At the PET-OMat-S (machine-learned potential) level, ordered Ba2SiTe2.5S1.5 (space group P1) shows a Hill-averaged shear modulus GH of 10.75 GPa, an E_Hill of 27.80 GPa, a maximum zone-centre vibrational frequency of the computational cell of 499.4 1/cm, an energy relative to the composition-weighted average of Ba2SiS4 and Ba2SiTe4 in their Ama2 forms of -14.22 meV per atom, a VRH Poisson's ratio of 0.293 and a longitudinal wave velocity of the polycrystalline aggregate of 2.906 km s⁻¹.
According to GGA-PBEsol, ordered Mg0.25Cd0.75S0.5Te0.5 (space group Cm) has a Hill-averaged shear modulus GH of 15.21 GPa, an E_Hill of 41.31 GPa, a VRH Poisson's ratio of 0.358, a longitudinal wave velocity of the polycrystalline aggregate of 3.726 km s⁻¹ and a polycrystalline transverse sound velocity of 1.753 km s⁻¹.
According to PET-OMat-S (machine-learned potential), NiHf4Ge (space group I422) has a Hill-averaged shear modulus GH of 36.21 GPa, an E_Hill of 98.54 GPa, an elastic modulus C11 of 168.9 GPa, an elastic modulus C12 of 107.1 GPa, an elastic modulus C13 of 96.81 GPa and an elastic modulus C33 of 134.4 GPa.
According to MACE-MPA-0 (machine-learned potential), Pt2Ca2Ge (space group Fdd2) has a Hill-averaged shear modulus GH of 32.07 GPa, an E_Hill of 82.70 GPa, a VRH Poisson's ratio of 0.289, a longitudinal wave velocity of the polycrystalline aggregate of 3.618 km s⁻¹, a polycrystalline transverse sound velocity of 1.970 km s⁻¹ and a Debye temperature ΘD from the average sound velocity of 234.1 K.
At the rVV10 level, PtTeSe3S (space group P1) shows a Hill-averaged shear modulus GH of 14.45 GPa, an E_Hill of 38.38 GPa, a maximum zone-centre vibrational frequency of the computational cell of 254.7 1/cm, an energy relative to the composition-weighted average of PtTeSe4 and PtTeS4 in their C2/m forms of 1.814 meV per atom and a VRH Poisson's ratio of 0.328.
At the PET-OMat-S (machine-learned potential) level, NiCo7 (space group Fm-3m) shows a Hill-averaged shear modulus GH of 97.43 GPa, an E_Hill of 245.5 GPa, an elastic modulus C11 of 241.7 GPa, an elastic modulus C12 of 134.7 GPa, an elastic modulus C44 of 145.4 GPa and a maximum zone-centre vibrational frequency of the computational cell of 264.4 1/cm.
According to PET-OMat-S (machine-learned potential), Sr6S5Se (space group C2/m) has a Hill-averaged shear modulus GH of 31.10 GPa, an E_Hill of 75.78 GPa, a VRH Poisson's ratio of 0.218, a longitudinal wave velocity of the polycrystalline aggregate of 4.814 km s⁻¹, a polycrystalline transverse sound velocity of 2.890 km s⁻¹ and a Debye temperature ΘD from the average sound velocity of 311.9 K.
At the PET-MAD-S 1.6 (machine-learned potential) level, Zn2GaPN4 (space group I-4) shows a Hill-averaged shear modulus GH of 107.6 GPa, an E_Hill of 271.4 GPa, an elastic modulus C11 of 282.2 GPa, an elastic modulus C12 of 134.7 GPa, an elastic modulus C13 of 149.0 GPa and an elastic modulus C33 of 269.9 GPa.
At the r²SCAN level, CoLa2Ba2Te2O12 (space group R-3) shows a Hill-averaged shear modulus GH of 51.50 GPa, an E_Hill of 133.4 GPa, an elastic modulus C11 of 200.3 GPa, an elastic modulus C12 of 94.03 GPa, an elastic modulus C13 of 61.52 GPa and an elastic modulus C33 of 156.6 GPa.
According to PET-MAD-S 1.6+D3(BJ) (machine-learned potential), Cd2Zn2Te3S (space group Cm) has a Hill-averaged shear modulus GH of 17.74 GPa, an E_Hill of 47.36 GPa, a maximum zone-centre vibrational frequency of the computational cell of 288.9 1/cm, an energy relative to the composition-weighted average of CdZnTe2 and CdZnS2 in their P3m1 forms of 38.02 meV per atom, a VRH Poisson's ratio of 0.335 and a longitudinal wave velocity of the polycrystalline aggregate of 3.580 km s⁻¹.
At the SevenNet-l3i5 (machine-learned potential) level, Pb3SnFe2 (space group Fmm2) shows a Hill-averaged shear modulus GH of 15.67 GPa, an E_Hill of 44.15 GPa, a maximum zone-centre vibrational frequency of the computational cell of 149.8 1/cm, an energy relative to the composition-weighted average of FeSn2 and FePb2 in their I4/mcm forms of 16.34 meV per atom, a VRH Poisson's ratio of 0.409 and a longitudinal wave velocity of the polycrystalline aggregate of 3.047 km s⁻¹.
According to SevenNet-0 (machine-learned potential), Cu2Pt5NiFe4 (space group I4/mmm) has a Hill-averaged shear modulus GH of 46.13 GPa, an E_Hill of 127.9 GPa, a maximum zone-centre vibrational frequency of the computational cell of 227.4 1/cm, an energy relative to the composition-weighted average of Fe2Ni3Cu and Fe2Pt3Cu in their P4/mmm forms of 19.78 meV per atom, a VRH Poisson's ratio of 0.386 and a longitudinal wave velocity of the polycrystalline aggregate of 4.166 km s⁻¹.
At the PET-OMat-S+D3(BJ) (machine-learned potential) level, ordered SbSe1.5S0.5 (space group Cm) shows a Hill-averaged shear modulus GH of 15.98 GPa, an E_Hill of 40.89 GPa, a maximum zone-centre vibrational frequency of the computational cell of 299.7 1/cm, an energy relative to the composition-weighted average of SbSe2 and SbS2 in their C2/m forms of 1.702 meV per atom and a VRH Poisson's ratio of 0.279.
According to PET-OMat-S (machine-learned potential), ordered Si0.5Ge0.5C (space group Pmn21) has a Hill-averaged shear modulus GH of 133.7 GPa, an E_Hill of 319.1 GPa, an energy relative to the composition-weighted average of SiC and GeC in their P42/mnm forms of 17.60 meV per atom, a VRH Poisson's ratio of 0.194, an empirical Vickers hardness estimate of 20.19 GPa and a longitudinal wave velocity of the polycrystalline aggregate of 8.968 km s⁻¹.
At the GGA-PBEsol level, CuAcF6 (space group R-3m) shows a Hill-averaged shear modulus GH of 43.39 GPa, an E_Hill of 114.6 GPa, an elastic modulus C11 of 156.0 GPa, an elastic modulus C12 of 78.50 GPa, an elastic modulus C13 of 69.31 GPa and an elastic modulus C33 of 219.5 GPa.
At the PET-MAD-S 1.6+D3(BJ) (machine-learned potential) level, GaIn6As2PSb4 (space group Cm) shows a Hill-averaged shear modulus GH of 24.15 GPa, an E_Hill of 62.49 GPa, a maximum zone-centre vibrational frequency of the computational cell of 317.0 1/cm, an energy relative to the composition-weighted average of In6GaAs3Sb4 and In6GaP3Sb4 in their Cm forms of -1.859 meV per atom, a VRH Poisson's ratio of 0.293 and an empirical Vickers hardness estimate of 3.647 GPa.